crystal	space group	method	averaged La self-IFC [N/m]	averaged Fe self-IFC [N/m]	averaged N self-IFC [N/m]
FeLaN2	#152	r2SCAN	154	292	180